First-principles data

Q: What does r2SCAN give for MoP2 (space group C2/m)?
A: The volume per atom is 14.6 Å³ per atom.